Computed values

According to r2SCAN, the (130) surface of Hf4ZrN6 [Cmcm] has a surface energy of 1.77 J/m2.
According to r2SCAN, the (111) surface of Rh2Pt5 [C2/m] has a surface energy of 2.09 J/m2.